Relaxed structures from a DFT study of W on Si's site at the 30° Shockley partial in Si (Fd-3m)

They can include metastable forms and reference structures, such as a clean host or a free molecule. Learned potentials proposed many of the starting structures, and made any amorphous part.

The defect in the perfect supercell (Si575W, charge +2), relaxed in r2SCAN:
576
Lattice="20.0042 -18.8602 0 20.0042 18.8602 0 0 0 15.3993" pbc="T T T"
Si 20.003 -16.504 -0.001
Si 22.227 -15.716 -0.001
Si 22.221 -13.36 -0.002
Si 17.774 -12.582 -0.001
Si 24.445 -12.572 0
Si 11.115 -10.224 -0.001
Si 17.773 -10.223 -0.001
Si 13.335 -9.435 0
Si 19.994 -9.432 0
Si 26.658 -9.423 0.009
Si 13.334 -7.075 -0.001
Si 19.989 -7.073 0
Si 26.607 -7.074 0.016
Si 8.897 -6.288 0
Si 15.554 -6.286 0
Si 22.21 -6.285 0.001
Si 8.894 -3.929 0
Si 15.554 -3.927 0
Si 22.215 -3.928 0
Si 28.884 -3.917 0.004
Si 35.577 -3.916 0.002
Si 4.456 -3.14 0
Si 11.115 -3.14 0
Si 17.775 -3.137 0
Si 24.436 -3.14 0.001
Si 4.451 -0.782 0
Si 11.114 -0.781 0
Si 17.777 -0.778 0
Si 24.443 -0.784 0
Si 37.788 -0.786 -0.001
Si 0.005 0.001 -0.001
Si 6.673 0.007 -0.001
Si 13.335 0.007 0
Si 20 0.004 0
Si 26.668 -0.005 -0.002
Si 6.67 2.367 0
Si 13.336 2.366 0
Si 20.004 2.361 0
Si 26.673 2.352 -0.001
Si 22.227 3.144 0
Si 15.556 3.157 0.001
Si 8.89 5.518 0
Si 15.561 5.518 -0.001
Si 22.231 5.501 0.001
Si 28.9 5.485 -0.001
Si 17.788 6.291 -0.001
Si 24.454 6.284 0
Si 31.119 6.276 -0.001
Si 17.796 8.646 0.002
Si 24.457 8.641 0
Si 11.106 8.664 0.011
Si 20.019 9.432 0.001
Si 26.68 9.424 0
Si 20.026 11.787 0.003
Si 26.681 11.783 0
Si 15.674 12.602 0.026
Si 22.246 12.576 0.001
Si 22.237 14.933 0.001
Si 17.803 15.722 0
Si 28.81 -6.26 0.076
Si 13.424 11.945 0.133
Si 18.892 -15.719 1.924
Si 18.889 -13.362 1.924
Si 25.556 -13.357 1.925
Si 14.445 -12.584 1.923
Si 21.111 -12.574 1.924
Si 14.444 -10.224 1.923
Si 21.107 -10.217 1.924
Si 27.773 -10.214 1.929
Si 10.006 -9.436 1.924
Si 16.665 -9.433 1.924
Si 23.329 -9.429 1.926
Si 29.994 -9.426 1.937
Si 10.006 -7.076 1.924
Si 16.662 -7.074 1.924
Si 23.311 -7.073 1.93
Si 29.99 -7.076 1.941
Si 12.225 -6.287 1.924
Si 18.882 -6.283 1.925
Si 25.525 -6.277 1.945
Si 5.564 -3.929 1.925
Si 12.224 -3.928 1.924
Si 18.884 -3.924 1.926
Si 25.547 -3.925 1.925
Si 32.23 -3.916 1.93
Si 7.785 -3.14 1.924
Si 14.445 -3.139 1.924
Si 21.106 -3.14 1.925
Si 27.77 -3.139 1.935
Si 34.459 -3.147 1.931
Si 1.116 -0.783 1.925
Si 7.783 -0.781 1.924
Si 14.445 -0.78 1.925
Si 21.11 -0.782 1.925
Si 27.782 -0.786 1.923
Si 34.454 -0.791 1.924
Si 30.02 -0.055 1.897
Si 3.339 0.003 1.925
Si 10.004 0.009 1.923
Si 16.666 0.009 1.925
Si 23.333 0.002 1.925
Si 36.677 -0.004 1.926
Si 30.017 2.317 1.908
Si 3.334 2.36 1.924
Si 10.002 2.37 1.923
Si 16.669 2.369 1.924
Si 23.338 2.358 1.925
Si 36.674 2.353 1.924
Si 5.557 3.146 1.925
Si 18.893 3.148 1.924
Si 25.562 3.139 1.924
Si 32.231 3.123 1.918
Si 12.225 3.156 1.922
Si 12.224 5.518 1.923
Si 18.898 5.504 1.925
Si 25.565 5.497 1.925
Si 32.229 5.485 1.921
Si 7.775 6.29 1.927
Si 14.434 6.335 1.901
Si 21.121 6.287 1.926
Si 27.789 6.275 1.923
Si 21.126 8.643 1.927
Si 27.79 8.635 1.924
Si 14.444 8.717 1.911
Si 16.687 9.438 1.925
Si 23.348 9.429 1.926
Si 23.352 11.786 1.926
Si 18.934 12.583 1.934
Si 25.573 12.572 1.926
Si 18.905 14.936 1.929
Si 21.129 15.722 1.926
Si 32.197 -6.259 2.018
Si 16.722 11.786 1.962
Si 20.004 -16.502 3.85
Si 22.227 -15.716 3.85
Si 15.557 -13.363 3.849
Si 22.222 -13.359 3.85
Si 17.779 -12.575 3.849
Si 24.444 -12.573 3.85
Si 11.115 -10.225 3.848
Si 17.776 -10.218 3.849
Si 13.336 -9.435 3.849
Si 19.997 -9.429 3.849
Si 13.334 -7.075 3.849
Si 8.898 -6.289 3.85
Si 15.553 -6.285 3.849
Si 8.894 -3.929 3.85
Si 15.554 -3.926 3.85
Si 22.217 -3.926 3.85
Si 4.454 -3.142 3.85
Si 11.115 -3.139 3.849
Si 4.449 -0.784 3.85
Si 11.113 -0.779 3.849
Si 24.445 -0.783 3.849
Si 31.119 -0.786 3.848
Si 6.671 0.003 3.85
Si 13.335 0.009 3.849
Si 20 0.005 3.85
Si 26.669 -0.001 3.849
Si 33.343 -0.004 3.849
Si 6.667 2.36 3.85
Si 13.334 2.369 3.848
Si 26.674 2.355 3.848
Si 33.342 2.352 3.848
Si 8.889 3.147 3.85
Si 28.904 3.117 3.838
Si 35.564 3.139 3.849
Si 15.551 3.168 3.839
Si 15.553 5.535 3.836
Si 28.902 5.481 3.843
Si 17.785 6.29 3.849
Si 31.121 6.275 3.847
Si 20.013 9.431 3.849
Si 26.683 11.781 3.85
Si 24.439 -10.216 3.85
Si 26.66 -9.428 3.853
Si 19.989 -7.071 3.851
Si 26.654 -7.073 3.853
Si 22.208 -6.283 3.854
Si 28.875 -6.281 3.861
Si 28.889 -3.926 3.852
Si 35.574 -3.924 3.854
Si 17.774 -3.134 3.851
Si 24.439 -3.138 3.852
Si 31.108 -3.137 3.857
Si 17.775 -0.774 3.852
Si 37.791 -0.784 3.85
Si 0.005 0.002 3.85
Si 20.003 2.362 3.85
Si 22.227 3.144 3.85
Si 8.887 5.504 3.851
Si 22.231 5.501 3.851
Si 11.109 6.29 3.851
Si 24.455 6.283 3.85
Si 11.111 8.646 3.855
Si 17.79 8.643 3.853
Si 24.457 8.64 3.851
Si 13.331 9.438 3.859
Si 26.681 9.421 3.851
Si 13.354 11.786 3.887
Si 20.029 11.787 3.858
Si 15.573 12.583 3.859
Si 22.248 12.576 3.853
Si 22.237 14.932 3.851
Si 17.792 15.721 3.852
Si 18.893 -15.717 5.775
Si 18.89 -13.36 5.774
Si 25.556 -13.358 5.774
Si 14.447 -12.578 5.775
Si 21.111 -12.573 5.774
Si 14.446 -10.22 5.775
Si 21.107 -10.216 5.774
Si 27.775 -10.215 5.774
Si 10.007 -9.438 5.775
Si 16.666 -9.431 5.774
Si 23.328 -9.429 5.774
Si 29.997 -9.428 5.774
Si 10.006 -7.078 5.775
Si 16.661 -7.073 5.774
Si 23.322 -7.072 5.774
Si 29.999 -7.073 5.774
Si 12.226 -6.287 5.775
Si 18.88 -6.282 5.774
Si 25.543 -6.283 5.774
Si 32.215 -6.27 5.774
Si 5.564 -3.931 5.775
Si 12.224 -3.927 5.775
Si 18.884 -3.924 5.774
Si 25.551 -3.927 5.774
Si 32.234 -3.921 5.774
Si 7.785 -3.142 5.775
Si 14.445 -3.137 5.774
Si 21.107 -3.138 5.774
Si 27.773 -3.139 5.774
Si 34.457 -3.139 5.774
Si 1.116 -0.784 5.774
Si 7.781 -0.784 5.775
Si 14.444 -0.777 5.775
Si 21.111 -0.781 5.775
Si 27.781 -0.784 5.774
Si 34.456 -0.784 5.774
Si 3.339 0.002 5.775
Si 10.003 0.004 5.775
Si 16.661 0.022 5.774
Si 23.334 0.003 5.775
Si 30.004 -0.003 5.774
Si 36.679 0.001 5.774
Si 3.334 2.359 5.775
Si 10.001 2.362 5.775
Si 16.66 2.388 5.775
Si 23.339 2.359 5.775
Si 30.009 2.351 5.774
Si 36.675 2.357 5.774
Si 5.556 3.145 5.775
Si 12.222 3.149 5.775
Si 18.891 3.148 5.775
Si 25.564 3.139 5.775
Si 32.231 3.136 5.775
Si 12.224 5.507 5.774
Si 18.895 5.503 5.775
Si 25.566 5.496 5.775
Si 32.231 5.494 5.775
Si 7.774 6.289 5.775
Si 14.446 6.293 5.775
Si 21.119 6.287 5.775
Si 27.794 6.265 5.775
Si 14.459 8.644 5.775
Si 21.122 8.643 5.775
Si 27.793 8.628 5.775
Si 16.678 9.433 5.775
Si 23.346 9.428 5.775
Si 16.689 11.788 5.775
Si 23.356 11.785 5.775
Si 18.91 12.578 5.775
Si 25.576 12.571 5.775
Si 18.904 14.934 5.775
Si 21.126 15.72 5.775
Si 20.004 -16.502 7.7
Si 22.227 -15.716 7.7
Si 15.557 -13.363 7.7
Si 22.222 -13.359 7.7
Si 17.779 -12.576 7.7
Si 24.444 -12.573 7.699
Si 11.115 -10.225 7.701
Si 17.776 -10.218 7.7
Si 24.439 -10.216 7.699
Si 13.336 -9.435 7.7
Si 19.997 -9.429 7.7
Si 26.66 -9.428 7.696
Si 13.334 -7.075 7.7
Si 19.989 -7.072 7.698
Si 26.654 -7.073 7.695
Si 8.898 -6.288 7.7
Si 15.553 -6.285 7.7
Si 22.208 -6.283 7.695
Si 28.875 -6.281 7.687
Si 8.894 -3.929 7.7
Si 15.554 -3.926 7.699
Si 22.216 -3.926 7.699
Si 28.889 -3.927 7.696
Si 35.574 -3.924 7.695
Si 4.454 -3.142 7.7
Si 11.115 -3.139 7.7
Si 17.773 -3.134 7.698
Si 24.439 -3.138 7.697
Si 31.108 -3.136 7.691
Si 4.449 -0.784 7.7
Si 11.114 -0.779 7.701
Si 17.775 -0.774 7.697
Si 24.445 -0.783 7.7
Si 31.119 -0.786 7.701
Si 37.791 -0.784 7.699
Si 0.005 0.002 7.699
Si 6.671 0.003 7.7
Si 13.335 0.009 7.701
Si 20 0.005 7.699
Si 26.669 -0.001 7.7
Si 33.343 -0.004 7.7
Si 6.667 2.36 7.7
Si 13.334 2.369 7.701
Si 20.003 2.362 7.699
Si 26.674 2.354 7.701
Si 33.342 2.352 7.701
Si 8.889 3.147 7.7
Si 22.227 3.144 7.699
Si 28.904 3.117 7.712
Si 35.564 3.139 7.7
Si 15.551 3.169 7.71
Si 8.887 5.504 7.698
Si 15.553 5.536 7.713
Si 22.231 5.501 7.699
Si 28.903 5.481 7.707
Si 11.109 6.291 7.698
Si 17.785 6.29 7.701
Si 24.455 6.283 7.7
Si 31.121 6.275 7.702
Si 11.111 8.646 7.694
Si 17.789 8.644 7.697
Si 24.457 8.64 7.699
Si 13.33 9.439 7.691
Si 20.013 9.431 7.701
Si 26.681 9.421 7.699
Si 13.354 11.786 7.66
Si 20.029 11.787 7.691
Si 26.683 11.781 7.7
Si 15.573 12.583 7.691
Si 22.247 12.576 7.697
Si 22.237 14.932 7.699
Si 17.792 15.721 7.697
Si 32.197 -6.259 9.529
Si 18.892 -15.72 9.625
Si 18.889 -13.362 9.625
Si 25.556 -13.357 9.624
Si 14.446 -12.584 9.626
Si 21.111 -12.575 9.625
Si 14.444 -10.224 9.626
Si 21.107 -10.217 9.625
Si 27.773 -10.214 9.62
Si 10.006 -9.436 9.625
Si 16.665 -9.433 9.625
Si 23.329 -9.43 9.623
Si 29.994 -9.426 9.612
Si 10.006 -7.077 9.625
Si 16.662 -7.074 9.625
Si 23.311 -7.074 9.619
Si 29.99 -7.077 9.607
Si 12.225 -6.287 9.625
Si 18.882 -6.283 9.623
Si 25.525 -6.277 9.604
Si 5.564 -3.929 9.624
Si 12.224 -3.928 9.625
Si 18.883 -3.924 9.623
Si 25.547 -3.925 9.623
Si 32.229 -3.916 9.617
Si 7.785 -3.14 9.625
Si 14.445 -3.139 9.625
Si 21.106 -3.14 9.623
Si 27.77 -3.139 9.613
Si 34.459 -3.147 9.618
Si 1.116 -0.783 9.624
Si 7.783 -0.78 9.625
Si 14.445 -0.78 9.625
Si 21.11 -0.783 9.624
Si 27.782 -0.787 9.626
Si 34.454 -0.791 9.625
Si 3.339 0.003 9.625
Si 10.004 0.009 9.626
Si 16.666 0.009 9.625
Si 23.333 0.002 9.624
Si 36.677 -0.004 9.623
Si 30.017 2.317 9.641
Si 3.334 2.36 9.625
Si 10.003 2.37 9.626
Si 16.668 2.369 9.626
Si 23.337 2.358 9.624
Si 36.674 2.353 9.625
Si 5.556 3.146 9.624
Si 18.893 3.147 9.625
Si 25.561 3.139 9.626
Si 32.231 3.123 9.631
Si 12.226 3.156 9.627
Si 12.224 5.518 9.625
Si 18.897 5.504 9.625
Si 25.565 5.496 9.625
Si 32.229 5.485 9.628
Si 7.775 6.29 9.622
Si 14.434 6.336 9.648
Si 21.121 6.287 9.625
Si 27.789 6.275 9.627
Si 21.126 8.643 9.623
Si 27.79 8.635 9.625
Si 14.443 8.718 9.639
Si 16.686 9.438 9.625
Si 23.349 9.429 9.624
Si 16.721 11.786 9.588
Si 23.352 11.786 9.623
Si 18.934 12.583 9.615
Si 25.573 12.572 9.624
Si 18.905 14.936 9.62
Si 21.128 15.722 9.624
Si 30.02 -0.055 9.652
Si 13.421 11.947 11.416
Si 17.775 -12.582 11.55
Si 24.444 -12.572 11.549
Si 17.773 -10.223 11.55
Si 13.335 -9.435 11.55
Si 19.994 -9.432 11.549
Si 26.658 -9.423 11.54
Si 13.334 -7.075 11.55
Si 19.989 -7.073 11.549
Si 26.607 -7.075 11.533
Si 8.897 -6.288 11.55
Si 15.554 -6.286 11.549
Si 22.21 -6.285 11.548
Si 28.809 -6.26 11.471
Si 8.894 -3.929 11.549
Si 15.555 -3.927 11.549
Si 22.214 -3.928 11.549
Si 28.884 -3.917 11.545
Si 35.576 -3.916 11.546
Si 4.455 -3.14 11.549
Si 11.115 -3.14 11.549
Si 17.775 -3.137 11.549
Si 24.436 -3.14 11.548
Si 4.451 -0.782 11.549
Si 11.114 -0.781 11.549
Si 17.777 -0.778 11.549
Si 24.443 -0.784 11.549
Si 37.788 -0.786 11.549
Si 13.335 0.007 11.55
Si 20 0.004 11.549
Si 6.67 2.366 11.549
Si 13.336 2.366 11.55
Si 20.004 2.361 11.55
Si 22.227 3.144 11.55
Si 15.556 3.157 11.549
Si 8.89 5.518 11.549
Si 22.232 5.501 11.55
Si 24.455 6.284 11.55
Si 17.796 8.646 11.547
Si 24.457 8.641 11.549
Si 11.105 8.663 11.538
Si 20.019 9.432 11.549
Si 26.68 9.424 11.55
Si 20.026 11.787 11.546
Si 26.681 11.783 11.549
Si 15.672 12.601 11.524
Si 22.246 12.576 11.549
Si 22.237 14.933 11.548
Si 17.803 15.722 11.549
Si 20.003 -16.504 11.55
Si 22.226 -15.716 11.55
Si 15.554 -13.374 11.551
Si 22.221 -13.36 11.55
Si 11.115 -10.224 11.55
Si 24.436 -10.218 11.551
Si 31.151 -3.282 11.612
Si 31.138 -0.884 11.584
Si 0.005 0 11.55
Si 6.673 0.007 11.55
Si 26.668 -0.005 11.55
Si 33.336 -0.038 11.558
Si 33.337 2.328 11.555
Si 26.673 2.352 11.55
Si 28.9 3.123 11.553
Si 35.557 3.124 11.551
Si 8.892 3.156 11.552
Si 15.561 5.519 11.55
Si 28.9 5.484 11.551
Si 11.113 6.297 11.552
Si 17.788 6.29 11.55
Si 31.119 6.276 11.551
Si 13.303 9.507 11.609
Si 18.877 -15.739 13.474
Si 18.88 -13.376 13.474
Si 25.574 -13.327 13.474
Si 14.445 -12.583 13.474
Si 21.104 -12.582 13.474
Si 14.444 -10.223 13.474
Si 21.1 -10.222 13.474
Si 27.794 -10.143 13.474
Si 10.005 -9.435 13.474
Si 16.665 -9.433 13.474
Si 23.323 -9.433 13.474
Si 30.069 -9.353 13.474
Si 10.005 -7.076 13.474
Si 16.662 -7.074 13.474
Si 23.313 -7.075 13.474
W 32.225 -7.095 13.475
Si 29.838 -6.915 13.472
Si 12.225 -6.287 13.474
Si 18.882 -6.285 13.474
Si 25.532 -6.28 13.474
Si 32.23 -4.447 13.473
Si 5.564 -3.929 13.474
Si 12.224 -3.928 13.474
Si 18.884 -3.926 13.474
Si 25.544 -3.926 13.474
Si 34.383 -3.282 13.474
Si 7.785 -3.141 13.474
Si 14.445 -3.139 13.474
Si 21.106 -3.14 13.474
Si 27.767 -3.148 13.474
Si 34.414 -0.884 13.474
Si 1.121 -0.778 13.474
Si 7.783 -0.782 13.474
Si 14.446 -0.78 13.474
Si 21.11 -0.783 13.474
Si 27.78 -0.792 13.474
Si 36.646 -0.054 13.474
Si 3.346 0.011 13.474
Si 10.004 0.006 13.474
Si 16.666 0.01 13.474
Si 23.333 0.001 13.474
Si 30.014 -0.039 13.474
Si 30.013 2.327 13.474
Si 36.655 2.318 13.474
Si 3.343 2.372 13.474
Si 10.002 2.366 13.474
Si 16.668 2.371 13.474
Si 23.338 2.358 13.475
Si 18.893 3.147 13.475
Si 25.561 3.139 13.474
Si 32.229 3.126 13.474
Si 5.57 3.165 13.474
Si 12.225 3.152 13.474
Si 12.225 5.511 13.474
Si 18.899 5.504 13.475
Si 25.565 5.496 13.475
Si 32.229 5.487 13.474
Si 7.804 6.334 13.474
Si 14.446 6.298 13.474
Si 21.122 6.287 13.475
Si 27.789 6.275 13.475
Si 21.127 8.644 13.475
Si 27.79 8.635 13.474
Si 14.466 8.663 13.475
Si 16.692 9.435 13.475
Si 23.349 9.429 13.475
Si 16.705 11.785 13.474
Si 23.352 11.787 13.474
Si 18.926 12.579 13.474
Si 25.573 12.573 13.474
Si 18.908 14.935 13.474
Si 21.133 15.724 13.474
Si 31.151 -3.283 15.335
Si 13.304 9.506 15.342
Si 15.554 -13.374 15.397
Si 24.436 -10.218 15.397
Si 31.138 -0.884 15.363
Si 33.336 -0.039 15.39
Si 33.337 2.328 15.393
Si 28.9 3.123 15.395
Si 35.557 3.124 15.397
Si 8.892 3.156 15.397
Si 11.113 6.298 15.396
